Computed values

TiSiC2 in P63mc (+3% uniaxial strain along [0001]) was studied in PBE (remark: doubtful), where its mean electronic relative permittivity equals 13.11 and its long-wavelength refractive index (mean over directions) equals 3.621.
Fe2BSb in P21 was studied in PBE, where its volume equals 13.9 Å³/atom.
Sc2Ge2Te5 in P-3m1 (-4.5% uniaxial deformation along [1-100], cell otherwise fixed) was studied in rev-vdW-DF2, where its mean distance to the nearest neighbour equals 2.866 Å, its shortest distance from Te to its first shell of neighbours equals 2.805 Å and its longest distance from Te to its first shell of neighbours equals 3.051 Å.
Within PBEsol, Cs2KInI6 in Fm-3m (-1.2% biaxial strain in the (001) plane) is found to have an energy relative to the unstrained cell of 1.498 meV/atom and a mean in-plane stress, positive in tension of -0.403 GPa.